At the transition-state theory on optB88-vdW//r2SCAN+rVV10 level, the reaction Mo(PhEt)2 → C16H19Mo* + H* (by C-H scission; Mo(PhEt)2 = bis(ethylbenzene)molybdenum) at a full inhibitor layer of (dimethylamino)trimethylsilane (bound by SiMe3(NMe2) → SiC5H14N* + ½ H2; 2.0 per nm²) on bare (110) face of tungsten (1.48 nm² cell, gas at 10 Pa) (remark: not checked against measurements; a structure isn't fully relaxed; an unconfirmed saddle; other bonds change too; the inhibitors move aside, over an unknown barrier; with estimated vibrations) shows a log10 of the reactive sticking coefficient at 250 °C of -15.4.
According to r2SCAN+rVV10, bis(ethylcyclopentadienyl)ruthenium adsorbed on a full inhibitor layer of acetylacetone (enol) (bound by Hacac + OH* → C5H7O2* + H2O; 2.8 per nm²), less one molecule per cell, on (0001) surface of wurtzite CoO bearing 5.7 bridging OH groups per square nanometre, representing cobalt native oxide (1.40 nm² cell) (remark: not checked against measurements) has an adsorption energy of the intact molecule, negative when bound of -0.88 eV.
At the transition-state theory on optB88-vdW//r2SCAN+rVV10 level, the reaction O-H* + Ru(EtCp)2 → O-Ru(EtCp)* + EtCpH (Ru(EtCp)2 = bis(ethylcyclopentadienyl)ruthenium) at a full inhibitor layer of bis(dimethylamino)dimethylsilane (bound by SiMe2(NMe2)2 + H* → SiC4H12N* + C2H7N; 2.1 per nm²), less one molecule per cell, on amorphous SiO2 surface with an OH density of 4.1 nm⁻² (1.45 nm² cell, gas at 10 Pa) (remark: not checked against measurements; one patch of a glass that a learned potential made; the reference layer relaxed to a lower form; the slab has a lower form; with estimated vibrations) shows a log10 of net reaction events per site per second at 150 °C, disregarding competing reactions of -19.4, a log10 of net reaction events per site per second at 250 °C, disregarding competing reactions of -15.6 and a log10 of net reaction events per site per second at 350 °C, disregarding competing reactions of -12.9.
At the ωB97M-V/SMD//B3LYP-D4 with 12 explicit outer waters level, the aqueous equilibrium [Ga(H2O)6]³⁺ + C3H4N2 ⇌ [Ga(C3H4N2)(H2O)5]³⁺ + H2O (ligand, in any protonation state: imidazole) (remark: this method missed its lab check; the method's mean absolute error on like measurements is 1.8 log units) shows a lg K for complex formation at 25 °C of 4.7 and a standard Gibbs free energy of reaction at 25 °C of -26.5 kJ/mol.
According to r2SCAN + spin-orbit coupling + Boltzmann transport with a constant relaxation time, Ta (Im-3m, no. 229) (r2SCAN structure) (remark: the same calculation in r2SCAN missed its lab check on Hall coefficients for a constant mean free path) has a normal Hall coefficient at 295 K (low field, negative for n-type conduction) of 0.756 ×10⁻¹⁰ m³/C.
According to RPBE on r2SCAN+rVV10 geometries, single Ca atom on a freestanding h-BN sheet, one layer thick, with a divacancy (remark: the same calculation in r2SCAN+rVV10 missed its lab check) has an E_ads at the most favorable site, referenced to the isolated atom, positive for binding of 5.94 eV, a penetration transition-state energy vs. free atom of -3.64 eV, an energy of the lowest-energy site referenced to the adatom on the pristine sheet of -6.04 eV and a saddle-point energy for permeation through the sheet, relative to an adatom on the pristine sheet of -3.74 eV.
According to r2SCAN+rVV10, TiCl4 on clean Si0.5Ge0.5(100), p(2×2) reconstruction with asymmetric (buckled) dimers (coverage 0.82 per nm², intact) (remark: partly dissociated, with a bond stretched by over 18%; one random arrangement of the alloy; at best metastable, as a reacted form is lower in r2SCAN+rVV10) has an adsorbate net charge from Bader analysis of -1.02 e, an adsorbate-induced shift of the vacuum level of 0.09 eV and an absolute value of the Hirshfeld magnetic moment on the adsorbate of 1.04 μB.
According to r2SCAN+rVV10, the reaction Si-H + NH3 → Si-NH2 + H2 of one molecule with one Si-H bond in amorphous SiC:H with a hydrogen content of 42 at.% (simulation cell Si40C44H60) (at one 1.5 Å bond picked for a low transition state, with the attacked Si bonded to 1 H and 3 C, and the leaving H to 1 Si) (remark: not checked against measurements; the glass is a bond-switching model) has a pre-reaction complex (PRC) formation energy from the free gas molecule and the empty glass host of -0.29 eV.
At the ωB97M-V/SMD//B3LYP-D4 level, the aqueous cleavage of the Ge-Ge bond of GeH2(GeH3)-GeH3 (a cluster model of germanium) by acid hydrolysis with H3O⁺ (3 further explicit waters, etchant at 1 mol/L, direct path with no adduct) (remark: this method missed its lab check; the change with temperature is unreliable; ωB97M-V's barriers for Ge and SiGe are far above those from measured etch rates) shows a Gibbs energy of activation at 80 °C taken as the largest increase from the reactants or any preceding minimum of 203.2 kJ/mol, a log10 k (Eyring, per bond, k in s⁻¹, 80 °C, 1 M etchant) of -17.2, a Gibbs energy of activation at 160 °C taken as the largest increase from the reactants or any preceding minimum of 218.2 kJ/mol and a log10 k (Eyring, per bond, k in s⁻¹, 160 °C, 1 M etchant) of -13.4.
According to PBE0-D3(BJ)//ωB97X-D3(BJ), vapor-phase GeH2(PH3) splitting into neutral GeH2 and PH3 fragments (remark: not checked against measurements) has a bond dissociation energy (BDE) at 0 K of 0.99 eV.
At the HSE06 on r2SCAN geometries level, an O atom (bonded to 2 In and 2 Zn; 3.21 Å from the defect) at interstitial H (charge -1; as H on metal; nearest metals Zn at 1.7 Å, In at 2.0 Å, Ga at 2.7 Å, In at 3.2 Å and In at 3.3 Å) in non-crystalline In–Ga–Zn oxide with [In]:[Ga]:[Zn] = 2:1:1 (remark: such values missed their lab check; a learned potential made the glass; usually not the lowest form at this charge) shows a ¹⁷O quadrupole coupling C_Q (eQV_zz/h) of -1.89 MHz.
According to transition-state theory on rev-vdW-DF2//r2SCAN+rVV10, bis(cyclopentadienyl)dihydridomolybdenum adsorbed on bare C54-TiSi2(001) slab (1.57 nm² cell, gas at 10 Pa) (remark: not checked against measurements; the adsorbed molecule has a nearly broken bond; the slab has a lower form) has a log10 of the equilibrium site occupancy (fraction of sites) by the intact molecule at 250 °C, neglecting reactions of 0.0.
According to LAK on r2SCAN geometries, an H atom (of a hydroxyl; nearest O at 0.977 and 2.08 Å; its O has Ga at 1.95 Å (which has 4 O), Ga at 1.99 Å (5 O)) at interstitial H (charge +1; as a hydroxyl; nearest metals Ga at 2.5 Å, Ga at 2.5 Å, Zn at 2.6 Å, Zn at 2.9 Å and Ga at 3.1 Å) in amorphous gallium-zinc oxide (5:1 Ga:Zn) (remark: such values missed their lab check, which had only other elements; a learned potential made the glass) has a ²H quadrupole coupling constant C_Q of 0.260 MHz and an electric-field-gradient (EFG) asymmetry η of 0.04.
At the r2SCAN+rVV10 level, an inhibitor layer of aniline (bound by aniline → C6H6N* + ½ H2) on Ru(0001)-(2×2)-O (0.25 ML, hcp sites) (1.76 nm² cell, 0.6 molecules per nm²) shows an E_vac − EF of 4.65 eV.
At the DFT-PBEsol level, antipolar orthorhombic (Pbca) Hf0.5Zr0.5O2 with Al on 6.25% of the cation sites and compensating vacancies on 1.56% of the O sites (clamped to the polar phase's (111) plane at -2% biaxial strain, in its own lowest orientation, one quasi-random Hf15Zr15Al2O63 cell) (remark: not checked against measurements) shows a pseudocubic lattice parameter, shortest axis of 4.950 Å, a bpc (apc ≤ bpc ≤ cpc) of 5.019 Å and a longest pseudocubic lattice constant of 5.174 Å.
At the r2SCAN+rVV10 level, the reaction Hf(NMe2)4 → Hf(NMe2)3* + NMe2* (Hf(NMe2)4 = tetrakis(dimethylamido)hafnium) on bare (111) face of platinum (1.07 nm² cell) (remark: crowded by its periodic images; its electronic state is in doubt) shows a Hf–N separation at the saddle point for the bond that breaks of 3.07 Å and a lower bound on ν_imag of the transition state of 30 1/cm.
According to scalar-relativistic r2SCAN, an isolated pair of neutral Mn and Pb atoms (lowest electronic state found, positive if the Pb end is positive) has an electric dipole moment at an internuclear distance of 0.35 Å of -0.74 D, an electric dipole moment at an internuclear distance of 0.4 Å of 0.56 D, an electric dipole moment at an internuclear distance of 0.45 Å of 1.16 D, an electric dipole moment at an internuclear distance of 0.5 Å of -0.24 D, an electric dipole moment at an internuclear distance of 0.6 Å of 1.25 D and an electric dipole moment at an internuclear distance of 0.7 Å of 2.02 D.
According to HSE06 ΔSCF on r2SCAN geometries, an In atom (neighbours O at 2.10, 2.12, 2.13, 2.13 and 2.20 Å; nearest metal Ga at 2.91 Å; 2.89 Å from the defect) at interstitial H (charge +1; as a hydroxyl; nearest metals In at 2.6 Å, In at 2.6 Å, In at 2.9 Å, Ga at 3.1 Å and In at 3.1 Å) in reduced-density amorphous InGaZnO4 (ρ = 5.24 g cm⁻³) (remark: not checked against measurements; a learned potential made the glass; without the cell's charged background, about 0.2 eV higher per unit of positive charge) has an EB(In 3d) − ⟨EB(In 3d, defect-free film)⟩ of 0.35 eV.
At the ωB97X-D3(BJ) level, gaseous TeO2(OH)⁻ (singlet, anion of: hydroxodioxotellurium) shows a zero-point energy of 0.502 eV, a harmonic frequency of the softest vibrational mode of 192 1/cm and a highest harmonic frequency of 3817 1/cm.
According to PBE0-D3(BJ)//ωB97X-D3(BJ), the gas-phase dissociative ionization e⁻ + WF4Cl → WF3Cl⁺ + F + 2 e⁻ (remark: not checked against measurements) has an Eth (thermochemical, 0 K) of 13.25 eV.
According to PBEsol on HSE06 geometries, interstitial Ca (Ca_i) in diamond cubic Si (charge +1, spin 1/2, about C3v symmetry, nucleus: Ca with 10 Si at 2.55 to 2.83 Å, part of the defect and with the most spin) (remark: probably depends on the cell's size; the isotropic part lacks core polarization) has an isotropic ⁴³Ca hyperfine coupling a of -0.28 MHz and an axial ⁴³Ca hyperfine coupling b (A∥ = a + 2b) of -0.35 MHz.
At the DFT-r2SCAN level, Cu (Fm-3m, no. 225) (under a constant hydrostatic tension of 2 GPa, in tension along [100], other stresses relaxed, stress and strain counted from the hydrostatic state) (remark: past the first instability in r2SCAN) shows a true stress at 12.5% tensile strain of 12.7 GPa, a true stress at 15% tensile strain of 15.3 GPa, a true stress at 17.5% tensile strain of 17.7 GPa, a true stress at 20% tensile strain of 19.8 GPa, a true stress at 22.5% tensile strain of 21.7 GPa and a true stress at 25% tensile strain of 23.1 GPa.
According to ωB97M-V//ωB97X-D3(BJ), gaseous Ni(CO)2(OH2) (name: aquadicarbonylnickel) has a weight of Ni-centered 3d orbitals in the vertical-ionization hole orbital of 79 %, a weight of C-centered 2p orbitals in the vertical-ionization hole orbital of 7 %, a weight of C-centered 2s orbitals in the vertical-ionization hole orbital of 4 %, a weight of O-centered 2p orbitals in the vertical-ionization hole orbital of 4 % and an RMS radius of the vertically ionized orbital of 1.1 Å.
According to r2SCAN+rVV10, one NH3 molecule in fluorosilicate glass (SiOF) with 7% F (modelled as Si36F8O68) (at one cell's lowest site, centred 1.19 Å from the nearest atom of the undisturbed glass, closest contact N to Si 1.97 Å, at rest) (remark: the glass is a bond-switching model) has a QTAIM charge of the molecule of 0.07 e, a maximum intramolecular bond length d_max of 1.022 Å, a maximum displacement d_max of any glass atom of 1.30 Å and a strain energy of the glass network of 1.55 eV.
At the transition-state theory on ωB97M-V//r2SCAN+rVV10 level, the reaction Mo(CO)6 → Mo(CO)5* + CO at a full inhibitor layer of pyridine (bound by pyridine → pyridine*; 0.9 per nm²) on amorphous Al2O3 with 7.2 OH per nm² (1.11 nm² cell, gas at 10 Pa) (remark: not checked against measurements; one patch of a glass that a learned potential made; the slab has a lower form; with estimated vibrations) shows a log10 of net reaction events per site per second at 150 °C, disregarding competing reactions of -4.1, a log10 of net reaction events per site per second at 250 °C, disregarding competing reactions of -3.4 and a log10 of net reaction events per site per second at 350 °C, disregarding competing reactions of -2.9.
According to PBE0-D3(BJ)/SMD//B3LYP-D4, B–O scission in [BF3-OH]⁻(aq) by HF(aq) (3 further explicit waters, etchant at 1 mol/L, direct path with no adduct) (remark: this method missed its lab check) has a Gibbs energy of activation at 25 °C taken as the largest increase from the reactants or any preceding minimum of 117.2 kJ/mol and a log10 k (Eyring, per bond, k in s⁻¹, 25 °C, 1 M etchant) of -7.7.
According to HSE06 on r2SCAN geometries, an H atom (of a hydroxyl; nearest O at 0.966 and 2.18 Å; its O has Zn at 2.08 Å (which has 5 O), Zn at 2.15 Å (5 O), In at 2.32 Å (6 O)) at interstitial H (charge +1; as a hydroxyl; nearest metals Zn at 2.5 Å, Zn at 2.5 Å, Zn at 2.5 Å, In at 2.6 Å and Zn at 3.1 Å) in non-crystalline In–Ga–Zn oxide with [In]:[Ga]:[Zn] = 1:3:6 (remark: such values missed their lab check, which had only other elements; a learned potential made the glass) has a ²H quadrupole coupling constant C_Q of 0.306 MHz and an electric-field-gradient (EFG) asymmetry η of 0.04.
At the scalar-relativistic ωB97M-V level, the isolated neutral Li–Te diatomic system (lowest electronic state found, relative to the separate atoms) (remark: not checked against measurements) shows an interaction energy at a separation of 1.4 Å of 7.389 eV, an interaction energy at a separation of 1.5 Å of 4.563 eV, an interaction energy at a separation of 1.6 Å of 2.499 eV, an interaction energy at a separation of 1.8 Å of -0.054 eV and an interaction energy at a separation of 2 Å of -1.635 eV.
At the r2SCAN+rVV10//rev-vdW-DF2 level, the dissociation step Al(N(CH3)2)Cl_ads → Al(N(CH3)2)_ads + Cl_ads at the Al/Co-terminated (110) face of CoAl (remark: this method puts whole depositions too far uphill; the slab's lower magnetic state isn't used) shows an energy of reaction with all species adsorbed separately of -0.14 eV.
According to PBE0-D3(BJ)//ωB97X-D3(BJ), the reaction GeCl3(NC4H8)(g) → GeCl2(NC4H8)(g) + Cl(g) (ligand: pyrrolidino) (remark: not checked against measurements) has a bond dissociation energy (BDE) at 0 K of 3.72 eV.
At the ωB97X-D3(BJ) level, gaseous cyclopentanone⁺ (doublet, cation of: cyclopentanone) shows a lowest Hirshfeld spin population among the CH2 groups of 0.03 and a highest CH2 group spin population (Hirshfeld) of 0.14.
According to binary-encounter-Bethe (BEB) theory on Hartree-Fock orbitals with an ωB97M-V threshold, gaseous RhH(PF3)3 (name: hydridotris(trifluorophosphine)rhodium) (remark: not checked against measurements; Hartree-Fock's electronic state may differ from DFT's) has a Maxwellian EII rate coefficient at kT_e = 2 eV of 2.7e-16 m³/s, a Maxwellian EII rate coefficient at kT_e = 3 eV of 2.1e-15 m³/s, a Maxwellian EII rate coefficient at kT_e = 5 eV of 1.5e-14 m³/s and a Maxwellian EII rate coefficient at kT_e = 10 eV of 9.3e-14 m³/s.